## cubic PdHg (001) in #198, slab thickness = 10.4 Å
DFT-HSE06 results
theoretical band gap: 0.00 eV

## L21 FeCo$_2$Ge, Mg substitutional on Fe, substitution level 1/8
r2SCAN+rVV10 results
density of states within about 0.4 eV of the Fermi level: 0.188 states/eV per atom
spin polarisation near the Fermi level: 69.30 %
net spin moment of the cell: 42 μB
largest spin moment on one atom: 3.087 μB

## AcPtI, neutral I-on-Pt antisite defect in a sheet, 24-atom host supercell
DFT-PBEsol results
remark: doubtful: the moment doesn't fit the electron count, so bands are partly filled on this k-mesh
net spin moment of the cell: 0.526 μB
largest spin moment on one atom: 0.021 μB

## In5PAsSb3 in Imm2, (010) surface, 8.9 Å film
optPBE-vdW results
remark: doubtful: it includes the strain energy of another functional's geometry
surface energy: 0.47 J/m2

## Sr4Zn2AlSi5 in P-6m2, Hg substituting for Zn, 1 in 6
r2SCAN+SOC results
remark: doubtful: it includes the strain energy of another functional's geometry
substitution energy: -0.04 eV

## CuClI in P-1
r2SCAN+D4+SOC results
remark: doubtful: it includes the strain energy of another functional's geometry
formation energy: -0.55 eV/atom

## tetragonal Y$_2$PdGe$_2$ (100) in #127, slab thickness = 10.1 Å
DFT-r2SCAN results
work function: 3.21 eV

## trigonal Sr$_3$HfFeRuO$_9$ in #156
DFT-r2SCAN results
remark: doubtful
magnetic moment: 0.32 μB/atom